Computed values

Task: estimate the HISS result for B3N2As (P3m1) (at 8 GPa).
Answer: density of states within about 0.2 eV of the Fermi level 0.046 states/eV per atom

Q: What does rVV10 give for TiIrGe (P-6m2) (-0.75% uniaxial strain along [0001])?
A: The density of states within about 0.2 eV of the Fermi level is 0.658 states/eV per atom and the mean Fermi velocity is 4.304 10⁵ m/s.

Task: estimate the DFT-LDA result for NiAs-type ScTe (P63/mmc) (+2% uniaxial strain along [1-100], other dimensions held).
Answer: density of states within about 0.2 eV of the Fermi level 0.808 states/eV per atom, energy relative to the unstrained cell 3.359 meV/atom and uniaxial stress, positive in tension 2.023 GPa

Task: estimate the GGA-PBEsol result for HfCu (P4/nmm) (on the lattice of HfPd).
Answer: density of states within about 0.2 eV of the Fermi level 0.558 states/eV per atom and mean Fermi velocity 4.485 10⁵ m/s